Simulation summary

crystal  system  theory  remark  transition-state energy referenced to the vapour-phase reactant [eV]
the reaction RuCp2* → Ru(cyclo[CCHCHCHCH])(Cp)* + H* on Ru(0001) precovered with 7.5 H per nm²  1.59 nm² cell  r2SCAN+rVV10//rev-vdW-DF2  the same calculation in rev-vdW-DF2 missed its lab check on clean surfaces' barriers; any barrier to entering the layer is left out  -1.14